Simulation summary

GaAl3B2N6 [P3m1, No. 156] (at 10 GPa) was studied in r2SCAN, where its average volume per atom equals 8.8 Å³ per atom.